DFT results

1. MoSi2 (space group I4/mmm), tungsten hopping between interstitial positions: DFT (r2SCAN) (remark: not checked against measurements; may not be converged with the cell's size) solution energy at the highest saddle (against bulk W) 9.45 eV
2. WSi2 (space group I4/mmm), magnesium hopping between interstitial positions: RPBE on r2SCAN geometries (remark: not checked against measurements; may not be converged with the cell's size) solution energy at the highest saddle (against bulk Mg) 8.89 eV